ωB97M-V/SMD//B3LYP-D4 with no outer waters run on aqueous [Zr(C10H12N2O8)(H2O)2], dodecahedral, singlet, ligand bound by 2 amine N and 4 carboxyl O; ligand, in any protonation state: ethylenediaminetetraacetate finished: min. Wiberg BO for Zr–O(carboxyl) = 0.52, largest Wiberg index of the Zr–O bonds to carboxyl donor atoms = 0.55, ligand amine N–Zr Wiberg bond order = 0.34, Zr–OH2 Wiberg bond index = 0.32
ωB97M-V/SMD//B3LYP-D4 with no outer waters run on [Zr(C2O4)(H2O)6]²⁺ complex in water, dodecahedral, singlet, ligand bound by 2 carboxyl O; ligand, in any protonation state: oxalate finished: min. Wiberg BO for Zr–O(carboxyl) = 0.55, largest Wiberg index of the Zr–O bonds to carboxyl donor atoms = 0.59, minimum zirconium–water Wiberg bond index = 0.35, Zr–H₂O Wiberg bond order (highest value) = 0.42